Computed values

Formula	Symmetry	System	Method	Remark	Result
alpha-cristobalite SiO2 (101) surface carrying 4.9 × 10¹⁴ single silanols/cm²	-	band of the bend of OH bonded to Hf (the higher in wavenumber of 2 such; one mode per cell) at the reacting site after the step O-Hf(NEtMe)(OH)2* + H2O → O-Hf(OH)3* + HNEtMe (earlier: Hf(NEtMe)4 binds at O-H and loses NEtMe as HNEtMe, then H2O replaces the grafted group's NEtMe with OH, releasing HNEtMe (twice)), 1.6 nm² supercell	r2SCAN+rVV10	not checked against measurements; the product may have lower forms; less sure, as it couples to atoms that were held	IR band intensity per simulation cell (electric field along the surface normal) 16 km/mol
ZnO	-	defect pair of O-site N and Zn-site Ag, charge 0, spin 1, about C1 symmetry, nucleus: Ag with 1 N at 2.02 Å and 3 O at 2.15 to 2.25 Å, part of the defect, 2.02 Å from the atom with the most spin	PBEsol on HSE06 geometries	the ground state is unsure	atomic spin population (Voronoi partitioning) 0.431 electrons
reaction AlH(acac)* → AlH* + acac* on Al/Cu-terminated θ-CuAl2(101)	-	acac: acetylacetonate	r2SCAN+rVV10//rev-vdW-DF2	this method puts whole depositions too far uphill	reaction energy for separately adsorbed reactants and products 0.75 eV
H adatom on Ir(111) with a preadsorbed N,N′-dimethylacetamidinate coverage of 2.5 nm⁻²	-	1.61 nm² cell, Me-amd: N,N'-dimethylacetamidinate	optB88-vdW//rev-vdW-DF2	the same calculation in rev-vdW-DF2 missed its lab check on clean surfaces	energy of formation from H2(g) -0.46 eV
GaAs	-	Ga-site Ir, charge +1, spin 1/2, about C3v symmetry, nucleus: Ir with 4 As at 2.38 to 2.40 Å, part of the defect and with the most spin	DD-PBE0 on HSE06 geometries	sensitive to the k-mesh	atomic spin population (Voronoi partitioning) 0.390 electrons
gaseous NiMe2(tmeda)	-	name: dimethyl(tetramethylethylenediamine)nickel	ωB97M-V//ωB97X-D3(BJ)	-	cation relaxation energy (E_relaxed − E_neutral geometry) -0.13 eV
OsSi	Pm-3m	freestanding 3.09-nm-thick (100)-oriented thin film, 21 atomic planes, both outermost planes Si, [011] transport at 300 K	PBEsol on rescaled r2SCAN geometries	not checked against measurements; functionals differ widely on its moments	G_ball/W 19.8 G₀/nm; ballistic conductance normalised to cross-sectional area 0.497 ×10¹⁵ S/m²; per-area ballistic conductance ratio (G/A)/(G/A)_bulk 1.06; conductivity normalised by its bulk value at the same constant τ 0.721
an N vacancy with added H and F near the interface of Al2O3 on GaN(0001)	-	1.5 Å into the GaN from interface 1, the Ga face, (0001), of GaN against Al2O3	HISS	one site in one model; not checked against measurements	E_bind (free H and F atom reference, >0 = bound), q = 0 in both initial and final states 6.41 eV; E_bind (free H and F atom reference, >0 = bound), q = -1 in both initial and final states 6.96 eV; E_bind (free H and F atom reference, >0 = bound), q = -2 in both initial and final states 7.42 eV; binding energy (positive if bound) relative to a free H atom and a free F atom (Fermi level at the CBM of GaN) 6.96 eV